r2SCAN predicts that a Ga atom (bonded to 4 O; 3.47 Å from the defect) at interstitial H (charge +1; as a hydroxyl; nearest metals In at 2.5 Å, In at 2.7 Å, In at 2.9 Å, In at 3.2 Å and In at 3.3 Å) in a-InGaO (In:Ga = 3:1) (remark: not checked against measurements; a learned potential made the glass; without the cell's charged background, about 0.2 eV higher per unit of positive charge; with the core hole its sign may differ) has an initial-state Ga 1s core-level binding energy shift relative to the Ga average in the defect-free film of 0.07 eV and a Ga 1s binding energy shift in the initial-state approximation, relative to the same atom without the defect of 0.02 eV. r2SCAN predicts that a Ga atom (bonded to 4 O; 3.51 Å from the defect) at an O vacancy (charge 0; the missing O was bonded to 2 Ga and 1 Zn; nearest metals Zn at 1.5 Å, Ga at 1.8 Å, Ga at 2.1 Å, Zn at 3.1 Å and Zn at 3.3 Å) in In-Ga-Zn oxide (amorphous, 1:1:2 metal atomic ratio) (remark: not checked against measurements; a learned potential made the glass; includes a lasting rearrangement of the glass; with the core hole its sign may differ) has an initial-state Ga 1s core-level binding energy shift relative to the Ga average in the defect-free film of -0.01 eV and a Ga 1s binding energy shift in the initial-state approximation, relative to the same atom without the defect of 0.06 eV. r2SCAN gives a Ga atom (bonded to 5 O; 2.95 Å from the defect) at an O vacancy with one H 2.9 Å away (charge -1; as H on metal; the missing O was bonded to 3 Ga; the metals nearest to the vacant site are Ga at 1.5 Å, Ga at 1.6 Å, Ga at 2.1 Å, Ga at 3.1 Å and Ga at 3.5 Å) in a-GaZnO (Ga:Zn = 5:1) (remark: not checked against measurements; a learned potential made the glass; metals trap two of the electrons; without the cell's charged background, about 0.2 eV higher per unit of positive charge; with the core hole its sign may differ) an initial-state Ga 1s core-level binding energy shift relative to the Ga average in the defect-free film of -0.14 eV and a Ga 1s binding energy shift in the initial-state approximation, relative to the same atom without the defect of -0.01 eV. r2SCAN predicts that a Ga atom (bonded to 4 O; 3.12 Å from the defect) at an O vacancy holding two H (charge +2; as one H on metal and a hydroxyl; the missing O was bonded to 1 Ga and 3 Zn; nearest metals Zn at 1.8 Å, Zn at 1.9 Å, Ga at 2.2 Å, Zn at 2.9 Å and Ga at 3.3 Å) in In-Ga-Zn oxide (amorphous, 1:3:2 metal atomic ratio) (remark: not checked against measurements; a learned potential made the glass; without the cell's charged background, about 0.2 eV higher per unit of positive charge; with the core hole its sign may differ) has an initial-state Ga 1s core-level binding energy shift relative to the Ga average in the defect-free film of -0.03 eV and a Ga 1s binding energy shift in the initial-state approximation, relative to the same atom without the defect of 0.12 eV.